First-principles data

r²SCAN+rVV10 predicts that CdI (space group R3m, rhombohedral) has a magnetization M of 0.00 Bohr magnetons per atom.